DFT results

At the r2SCAN level, trigonal UPdAs (space group No. 164) (remark: the crystal is unstable) shows an energy given off in reacting with ice of 2.28 eV per molecule.
At the r2SCAN level, Co4InAs3 (space group Imm2) shows a density of 8.52 g/cm³, an energy above competing phases of 74 meV/atom, a cohesive energy of 3.87 eV/atom and a states at Fermi level of 0.36 per eV per atom.
At the r2SCAN level, tetragonal ScVSi (space group No. 129) shows a volume of 16.6 Å³ per atom.
At the HSE06 level, NaBiHf2O6 (space group Pmc21) shows a calculated least direct gap of 5.05 eV.
At the r2SCAN level, RbHgBi (space group P4/nmm) shows a net moment of 0.00 μB per atom.
At the r2SCAN level, cubic CeRhAs (space group No. 216) shows a net moment of 0.00 μB per atom.
According to r2SCAN+U, tetragonal Ac2NiMnO6 (space group No. 139) has an energy of formation of -2.83 eV per atom.
According to r2SCAN, CrWO3F3 (space group R3) has a volume of 13.1 Å³ per atom.
At the r2SCAN+U level, triclinic FeMo2O7 (space group No. 2) shows a volume of 19.2 Å³ per atom.
At the r2SCAN+U+rVV10 level, Mn2CrI6 (space group Pnnm) shows a density of 5.05 g/cm³ and an energy above competing phases of 60 meV/atom.
At the r2SCAN level, trigonal LiLuZnAs2 (space group No. 156) shows a net moment of 0.00 μB per atom.
At the r2SCAN level, orthorhombic RbInGa2 (space group No. 44) shows a volume of 28.1 Å³ per atom.
According to PBE, orthorhombic Ta4Ni5Si3 (space group No. 38) has an energy of formation of -0.55 eV per atom.
At the PBE level, cubic Li2CoSn (space group No. 216) shows a volume of 14.6 Å³ per atom.
According to HSEsol, orthorhombic RbTaSe3 (space group No. 36) has an energy of formation of -1.08 eV per atom.
At the HSE06 level, CsN5 (space group Cm) shows a net moment of 0.00 μB per atom.
According to PBE0, tetragonal lithium metaborate (LiBO2) (space group No. 122) has a net moment of 0.00 μB per atom.
According to PET-OMat, NpNiB4 (space group Pbam) (temperature: 1600) has a mean linear thermal expansion from 300 K to 1600 K in dynamics under a universal potential of 11.7 10⁻⁶/K and a largest less least expansion among the cell's axes, from 300 K to 1600 K, in dynamics under a universal potential of 8.6 10⁻⁶/K.
At the r2SCAN+U+rVV10 level, monoclinic InTi2Cl6 (space group No. 12) shows an energy of formation of -1.66 eV per atom.
According to r2SCANh, CsAs3O4Cl2 (space group P1) has a calculated least direct gap of 4.84 eV, a density of 3.51 g/cm³ and an energy above competing phases of 35 meV/atom.
At the DD-RSH-CAM with spin-orbit coupling level, rhombohedral Ba2PBr (space group No. 166) shows a calculated excess of the least direct gap over the band gap by DD-RSH-CAM of 0.00 eV.
According to r2SCAN+U+rVV10, monoclinic Mn3Fe2O6 (space group No. 12) has a volume of 10.9 Å³ per atom.
According to r2SCAN, orthorhombic CaMn2N2 (space group No. 71) has a volume of 13.2 Å³ per atom.
At the PBEsol level, orthorhombic MgFe2P2 (space group No. 57) shows a volume of 11.8 Å³ per atom.